{"compound": "hexagonal CdPd", "space_group": "P-6m2", "system": "cell parameters taken from AgCd", "method": "PBE", "mean distance to the nearest neighbour [Å]": 2.973, "mean distance from the Pd site to its 12 nearest neighbours [Å]": 3.027}
{"compound": "monoclinic PtCrO2", "space_group": "C2/m", "system": "+2% biaxial strain parallel to (010), zero out-of-plane strain", "method": "PBEsol", "mean distance to the nearest neighbour [Å]": 1.992, "shortest distance from O to its first shell of neighbours [Å]": 1.974, "longest distance from O to its first shell of neighbours [Å]": 2.044}
{"compound": "Te3O5Se4", "space_group": "Amm2", "system": "on the lattice of W3O5Se4", "method": "rev-vdW-DF2", "mean distance to the nearest neighbour [Å]": 2.078, "mean distance from the Te site to its first shell of neighbours [Å]": 1.973}
{"compound": "rhombohedral ordered ZnSe0.5Te0.5", "space_group": "R3m", "system": "+3% strain along [0001], no Poisson relaxation", "method": "r²SCAN", "mean distance to the nearest neighbour [Å]": 2.533, "shortest distance from Se to its first shell of neighbours [Å]": 2.490, "longest distance from Se to its first shell of neighbours [Å]": 2.536}